Computed values

At the r2SCAN+rVV10 level, BuOH adsorbed on diamond(100)-(2×1), with one H on each dimer atom (coverage 0.99 per nm², intact) shows a shortest nonbonded O···H distance between adsorbate O and surface H of 2.54 angstrom.

At the r2SCAN+rVV10 level, Mo(CO)6 adsorbed on the (0001) face of β-Si3N4 carrying 6.0 × 10¹⁴ cm⁻² OH and 6.0 × 10¹⁴ cm⁻² NH (molecular adsorption, coverage 0.67 nm⁻²) (remark: the surface is metastable, as it has a lower form) shows a shortest nonbonded O···H distance between adsorbate O and surface H of 2.43 angstrom.